Simulation summary

| Formula | Space group | System | Functional | E_ads(Cl) from HSE06+D4 [eV] |
|---|---|---|---|---|
| nickel cobalt telluride Ni3CoTe8 | C2/m | (20-1) face | the study of adsorption in HSE06+D4 (starting from r2SCAN's structures) | 0.06 |